Computed values

With PBEsol, we obtain for C2Ge6PbSi (space group Imm2, no. 44) (1 + 1 superlattice) a formation enthalpy of 0.42 eV per atom. Calculations on Ag2GeSiY2 (space group P-3m1, no. 164) (2 + 2 superlattice) with PBEsol yield a formation enthalpy of -0.63 eV per atom.